DFT results

When Sn2Si3Ge11 (space group Pm) is calculated with GGA-PBEsol, the ΔE_mix vs. Pm Sn5Ge11 and Pm Si5Ge11 is 20.35 meV/atom. We ran GGA-PBEsol on the (010) face of monoclinic In2GaSb2As (space group Cm, no. 8) (t_film = 6.7 Å) (remark: doubtful: it includes the strain energy of another functional's geometry) and found that its surface energy σ is 0.55 J/m^2. When the (010) face of orthorhombic distrontium cuprate (space group Immm, no. 71) (t_film = 8.0 Å) is calculated with PBE+D3(BJ), the VBM depth below vacuum is 3.59 eV. We ran GGA-PBEsol on orthorhombic LaNi2SiGe (space group Fmm2, no. 42) (remark: doubtful) and found that its mean density of states in a window of roughly ±0.4 eV centred on EF is 0.731 states/eV per atom. We ran PET-OMat-S (machine-learned potential) on a neutral C vacancy (site 4 of 5) in Ta2Nb2TiC5 (space group Cm) (30-atom cell, from the pure elements) and found that its E_form is 0.18 eV. We ran r²SCAN+D3(BJ) on tetragonal BaCu2As2 (space group I4/mmm, no. 139) and found that its cell volume per atom is 20.2 Å³/atom. We ran LDA on a (001) film of FeCo3 (about 8 Å thick ({111} on the underlying cubic axes), with Cu for the outermost Fe) and found that its mean density of states in a window of roughly ±0.2 eV centred on EF is 1.153 states/eV per atom, its spin polarization near EF is -69.02 % and its largest atomic spin magnetic moment is 1.630 Bohr magnetons. When the (0001) face of quartz-type germanium dioxide (t_film = 9.4 Å) is calculated with HSE06, the VBM depth below vacuum is 9.41 eV. When a 2D form of rhombohedral BiSbSTe2 (space group R3m, no. 160) (1 ML) is calculated with PBE0@PBE (remark: doubtful), the conduction band minimum below the vacuum level is 3.82 eV. When a neutral Ge-on-Si antisite defect (GeSi) (site 5 of 8) in trigonal GeSi8C3 (space group P3m1, no. 156) (relative to the pure elements, supercell of 36 atoms) is calculated with PET-OMat-S (machine-learned potential), the E_form is 0.45 eV. When trigonal TiSiC2 (space group P3m1, no. 156) is calculated with PET-MAD-S 1.6 (machine-learned potential), the bulk elastic modulus is 188 GPa. When a neutral P vacancy (VP) (site 1 of 6) in trigonal ordered In0.5Ga0.5P (space group P3m1, no. 156) (periodic cell with 36 atoms) is calculated with PBE+D4 (remark: doubtful), the total magnetic moment per cell is 0.431 Bohr magnetons and the largest atomic spin magnetic moment is 0.101 Bohr magnetons. When a 2D form of trigonal SnSSe (space group P-3m1, no. 164) (thickness of 4 layers) is calculated with PBE+D3(BJ), the cleaving energy is 0.37 J/m^2. When S substituting for N (SN) (site 1 of 2) in trigonal TaNbN (space group P31m, no. 157) (1 out of 9) is calculated with rSCAN (remark: doubtful: it includes the strain energy of another functional's geometry), the substitution energy is 2.95 eV. When a neutral W vacancy (VW) (next to 1 S and 5 Se) in monoclinic WSSe (space group Cm, no. 8) (relative to the pure elements, supercell of 24 atoms) is calculated with LDA (remark: doubtful: it includes the strain energy of another functional's geometry), the E_form is 4.90 eV. We ran PBE+D3(BJ) on a 2D form of 1T-PtSSe (1 ML) (remark: doubtful) and found that its conduction band minimum below the vacuum level is 4.82 eV. We ran r²SCAN on the (110) face of orthorhombic TiNbCu4 (space group Amm2, no. 38) (t_film = 3.8 Å) and found that its workfunction is 3.76 eV. We ran GGA-PBEsol on monoclinic Al6AsP2Sb3 (space group Cm, no. 8) and found that its conduction-band effective mass is 0.13 m0. We ran GW (G₀W₀@PBEsol) on zinc-blende magnesium oxide and found that its computed band gap is 5.77 eV. In experiments on MgO (Fm-3m), the band gap is 7.7 eV (direct, optical). When the (001) face of tetragonal KO4Br (space group I41/a, no. 88) (t_film = 13.0 Å) is calculated with GGA-PBEsol, the conduction band minimum below the vacuum level is 4.50 eV. When the (110) face of orthorhombic Cs2PdPt2Se4 (space group Fmmm, no. 69) (t_film = 11.4 Å) is calculated with rVV10 (remark: doubtful: it includes the strain energy of another functional's geometry), the surface energy σ is 0.83 J/m^2. When a neutral Cd vacancy (VCd) in orthorhombic cadmium indate (space group Imma, no. 74) (relative to the pure elements, supercell of 28 atoms) is calculated with GGA-PBEsol, the E_form is 5.05 eV. We ran PET-OMat-S (machine-learned potential) on SrCuNiAs2 (space group I-4m2) and found that its lowest optical phonon frequency at Γ (imaginary shown as negative) is 30.87 cm-1. When the (11-20) face of rhombohedral germanium carbide (space group R-3m, no. 166) (t_film = 6.5 Å) is calculated with GGA-PBE, the workfunction is 4.63 eV. When the (001) face of tetragonal YSc4N5 (space group I4/m, no. 87) (t_film = 4.6 Å) is calculated with GGA-PBEsol, the conduction band minimum below the vacuum level is 2.74 eV. We ran LDA on the (001) surface of PtCu2 (space group P21/m) (12.8 Å film) and found that its mean density of states in a window of roughly ±0.2 eV centred on EF is 0.460 states/eV per atom. When the (110) face of tetragonal niobium arsenide (space group I41md, no. 109) (t_film = 3.6 Å) is calculated with GGA-PBEsol, the average nearest-neighbor distance is 2.545 Å, the z_max − z_min of the slab's atomic positions is 3.014 Å and the minimum interatomic distance is 2.528 Å. We ran GGA-PBEsol on rhombohedral K2Bi3Pb (space group R-3m, no. 166) (remark: doubtful: the k-mesh, or the interpolation on it, may be too coarse) and found that its mean density of states in a window of roughly ±0.4 eV centred on EF is 0.378 states/eV per atom. When the (110) face of cubic gold (space group Im-3m, no. 229) (t_film = 9.3 Å) is calculated with AM05, the mean density of states in a window of roughly ±0.2 eV centred on EF is 0.327 states/eV per atom. We ran LDA on Sb substituting for vanadium (Sb_V) in hexagonal MoVS4 (space group P-6m2, no. 187) (1 out of 4) and found that its mean density of states in a window of roughly ±0.4 eV centred on EF is 0.340 states/eV per atom, its total magnetic moment per cell is 0.002 Bohr magnetons and its largest atomic spin magnetic moment is 0.001 Bohr magnetons. We ran r²SCAN on Cu substituting for Si (CuSi) in tetragonal NbSiAs (space group P4/nmm, no. 129) (1 out of 8) and found that its substitution energy is 0.98 eV. We ran PET-MAD-S 1.6 (machine-learned potential) on monoclinic ordered Hf2.5Zr0.5N2 (space group Pm, no. 6) and found that its cell volume per atom is 14.0 Å³/atom.